First-principles data

crystal	space group	system	theory	remark	principal ²⁷Al hyperfine coupling of smallest magnitude [MHz]	aluminum-27 A-tensor principal value ranked second by magnitude [MHz]	principal ²⁷Al hyperfine coupling of largest magnitude [MHz]
wurtzite aluminum nitride	No. 186	hafnium atom occupying an aluminum lattice site complexed with a hydrogen interstitial, charge -1, spin 1/2, about C1 symmetry, nucleus: Al with 4 N at 1.87 to 1.92 Å, 2.97 Å from the atom with the most spin	HSE06	the isotropic part lacks core polarization	3.09	3.14	26.9